{"compound": "amorphous Ga2O3", "system": "O atom (bonded to 3 Ga; 2.44 Å from the defect) at an O vacancy with one H 2.6 Å away (charge -1; as H on metal; the missing O was bonded to 4 Ga; the metals nearest to the vacant site are Ga at 1.5 Å, Ga at 1.8 Å, Ga at 2.3 Å, Ga at 2.3 Å and Ga at 3.3 Å)", "method": "HSE06 on r²SCAN geometries", "remark": "such values missed their lab check; a learned potential made the glass; metals trap two of the electrons", "quadrupole coupling C_Q of ¹⁷O [MHz]": 7.59}
{"compound": "IrO2", "space_group": "P42/mnm", "system": "rutile-type structure, in tension along [110], other stresses relaxed", "method": "r2SCAN", "remark": "this method missed its lab check; in r2SCAN an instability sets in before the peak", "ideal tensile strength (first peak of the true stress) [GPa]": 39.0, "ratio of the ideal strength to the Young's modulus": 0.083}
{"compound": "N_O substitutional defect near the Al₂O₃/GaN(0001) interface", "system": "1.8 Å into the amorphous Al2O3 from interface 2, the N face, (000-1), of GaN against Al2O3, at a site bonded to 3 Al, Fermi level at the VBM of GaN, against N2 molecules and O2 molecules", "method": "HSE06", "remark": "one site in one model; includes a wider rearrangement of the stack; not checked against measurements", "formation energy (charge +2) [eV]": 4.07}
{"compound": "orthorhombic CMo₂", "space_group": "#60", "system": "silicon diffusing by the vacancy mechanism, on Mo's site, paired with a vacancy of Mo, axes a < c < b", "method": "r2SCAN", "Bader charge of Si (in the lowest state) [e]": 0.79, "magnetic moment of Si (in the lowest state) [μB]": 0, "relaxation volume (in the lowest state) [Å³]": -4.0, "shortest Si-C distance (in the lowest state) [Å]": 1.92, "shortest Si-Mo distance (in the lowest state) [Å]": 2.43}
{"compound": "orthorhombic IrSi", "space_group": "#62", "system": "nickel diffusing by the vacancy mechanism, on Si's site, paired with a vacancy of Si, axes b < a < c, rich limits set by the pure elements or spontaneous vacancies, ignoring other compounds", "method": "RPBE on r²SCAN geometries", "remark": "the same calculation in r2SCAN missed its lab check; an upper bound; diffusion in real samples may be far faster", "activation energy of diffusion with equilibrium vacancies (Ir-rich) [eV]": 2.16, "activation energy of diffusion with equilibrium vacancies (Si-rich) [eV]": 3.49}
{"compound": "encounter complex in the gas-phase protolytic reaction of Hf(NH₂)F₃ with NH₃ yielding Hf(NH₂)₂F₂ and HF", "system": "singlet", "method": "ωB97X-D3(BJ)", "entropy at 298 K and 1 bar relative to the separated reactants [J/(mol K)]": -146.3, "total Hirshfeld charge on the first reactant's atoms [e]": -0.27}
{"compound": "reactant complex of the gas-phase addition Mo((CH3)3CN)2Cl2 + BH3 → MoH(BH2NC(CH3)3)((CH3)3CN)Cl2", "system": "singlet", "method": "PBE0-D3(BJ)//ωB97X-D3(BJ)", "remark": "not checked against measurements", "enthalpy at 298 K relative to the separated reactants [kJ/mol]": -85.7}
{"compound": "m-HfO₂", "system": "substitutional niobium on the hafnium site paired with substitutional barium on the hafnium site, charge -1", "method": "r2SCAN", "Bader charge of O (mean over 2 atoms 3.3 Å from the defect's centre) [e]": -1.33, "Bader charge of O (one atom 3.4 Å from the defect's centre) [e]": -1.32, "Bader charge of Hf (one atom 3.7 Å from the defect's centre) [e]": 2.61, "Bader charge of O (one atom 3.7 Å from the defect's centre) [e]": -1.32, "Bader charge of O (mean over 2 atoms 3.8 Å from the defect's centre) [e]": -1.32, "Bader charge of O (one atom 4.1 Å from the defect's centre) [e]": -1.35}
{"compound": "cubic NiSi₂", "space_group": "#225", "system": "Be dissolved, rich limits set by the pure elements or spontaneous vacancies, ignoring other compounds", "method": "optB86b-vdW on r²SCAN geometries", "remark": "not checked against measurements", "equilibrium activation energy of diffusion as an interstitial, from its most stable site (Ni-rich) [eV]": 4.18, "equilibrium activation energy of diffusion as an interstitial, from its most stable site (Si-rich) [eV]": 3.69}
{"compound": "gallium zinc oxide (amorphous, 5 Ga per 1 Zn)", "system": "O atom (bonded to 2 Ga; 3.69 Å from the defect) at an O vacancy holding one H (charge +1; as H on metal; the missing O was bonded to 3 Ga; nearest metals Ga at 1.8 Å, Ga at 2.3 Å, Ga at 3.1 Å, Zn at 3.1 Å and Ga at 3.5 Å)", "method": "r2SCAN", "remark": "not checked against measurements; a learned potential made the glass; without the cell's charged background, about 0.2 eV higher per unit of positive charge; with the core hole its sign may differ", "initial-state O 1s binding-energy shift (relative to its element's mean in the defect-free film) [eV]": -0.71, "initial-state O 1s binding-energy shift (relative to the same atom without the defect) [eV]": 0.08}
{"compound": "indium gallium oxide (amorphous, 1 In per 2 Ga)", "system": "Ga atom (neighbours O at 1.83, 1.83 and 1.84 Å; H at 1.68 Å; nearest metal Ga at 3.00 Å; 1.68 Å from the defect) at an O vacancy holding two H (charge +2; as one H on metal and a hydroxyl; the missing O was bonded to 3 Ga; nearest metals Ga at 2.0 Å, Ga at 2.1 Å, Ga at 2.3 Å, Ga at 2.8 Å and Ga at 3.1 Å)", "method": "HSE06 on r²SCAN geometries", "remark": "such values missed their lab check; a learned potential made the glass", "quadrupole coupling C_Q of ⁷¹Ga [MHz]": -13.2, "field-gradient asymmetry η": 0.78}
{"compound": "gallium zinc oxide (amorphous, 1 Ga per 1 Zn)", "system": "O atom (neighbours Ga at 1.85 Å (which has 4 O), Ga at 1.89 Å (4 O), Ga at 1.98 Å (3 O); 3.07 Å from the defect) at an O vacancy (charge 0; the missing O was bonded to 1 Ga and 3 Zn; nearest metals Zn at 1.6 Å, Ga at 1.6 Å, Zn at 1.8 Å, Ga at 3.0 Å and Zn at 3.0 Å)", "method": "r2SCAN", "remark": "such values missed their lab check; a learned potential made the glass", "quadrupole coupling C_Q of ¹⁷O [MHz]": 5.58, "field-gradient asymmetry η": 0.47}